- monoclinic LiPu(HF2)2F2 (space group P21/c): r²SCAN shifted to the HSE06 gap refractive index at 589 nm (along b) 1.46, refractive index at 589 nm (at 51° from c) 1.46, refractive index at 589 nm (at 31° from a) 1.51